Simulation summary

formula, space group, system, theory, surface energy [J/m2]
Cs3SbS4·H2O, "P21/c, monoclinic", "(001) surface, terminated by Cs over S", r2SCAN+rVV10, 0.2